Simulation summary

crystal, space group, method, remark, mixing enthalpy with respect to Cmcm ZrAuZn2 and Cmcm ZrAgZn2 [meV per atom]
Zr4Ag3AuZn8, Imm2, SG4, doubtful: it includes the strain energy of another functional's geometry, 1.053